DFT results

When IrCl adsorbed on Ir(111) precovered with 9.7 O per nm² (1.03 nm² cell) is calculated with rev-vdW-DF2 (remark: the layer rearranges into a higher form than its reference, and a lower one may exist; the search may have missed a lower arrangement of the layer), the nearest-neighbour distance from adsorbate Ir to surface Ir is 2.64 Å and the Ir-Cl bond length of the adsorbed species is 2.22 Å.